First-principles data

- tetragonal LaNi2P4 (lanthanum nickel phosphide) (I4/mmm): r2SCAN volume 16.6 Å³ per atom